DFT results

| Compound | System | Functional | Remark | Result |
|---|---|---|---|---|
| P impurity at the Σ9 (114)[1-10] symmetric tilt grain boundary in body-centered cubic W | on the W site under the strongest compression, 1 solute/0.85 nm² | r2SCAN | this method missed its lab check | solute segregation energy, referenced to a substitutional site in bulk W (negative values favour segregation) -2.57 eV |
| Si at the coincidence boundary between W (001) and TiN (001) | 0.80 nm² of interface per solute atom, surface cell ratio 8:9, relative rotation 45°, residual TiN strain -0.2% / -0.2% | PBEsol | not checked against measurements; an idealized interface, with no sites tried inside the TiN | E_seg at the most favorable segregation site, relative to a substitutional site in bulk W (negative if bound) -1.75 eV |